NbAl3 (niobium trialuminide) (I4/mmm), N at a vacancy trap on the Nb sublattice, N next to 5 Al, including the vacancy's formation, N taken from N2 gas, removed Nb referred to the pure element by RPBE on rescaled r2SCAN geometries (remark: not checked against measurements) → energy of solution ΔE_sol (ZPE not included) 2.23 eV, heat of solution with the ZPE correction calculated in r2SCAN 2.24 eV
second transition state for hydrolysis of the Ga–As bond in the GaAs cluster model Ga(OH)2(H2O)-AsH2 in water, 3 further explicit waters, in pure water, hydrolysis; at this point: Ga-As breaks by ωB97M-V/SMD//B3LYP-D4 → Ga(central)–As(leaving) Wiberg index 0.32, intrinsic atomic orbital partial charge on the central gallium atom 1.25 e, IAO charge q(As) of the leaving atom 0.25 e